Calculated properties

Within r²SCAN, Ni_Si at the Si core of the Lomer edge dislocation in cubic CSi (F4̄3m) (Burgers vector 1/2⟨110⟩, line along ⟨110⟩, glide plane (001), core structure: 5/7 ring, one defect per 12.3 Å of line) (remark: the crystal between the cell's cores is strongly sheared) is found to have a Ni nearest-neighbour distance at the dislocation core (q = 0) of 1.86 Å, a Löwdin charge on Ni at the dislocation core in charge state 0 of 0.92 e, a Hirshfeld magnetic moment of Ni at the dislocation core in charge state 0 of 0.97 Bohr magnetons, a distance from the dislocation core center to the most stable site, q = 0 of 2.5 Å and an excess Voronoi volume of its most stable site in the clean dislocation core, for charge state 0 of 13.5 %.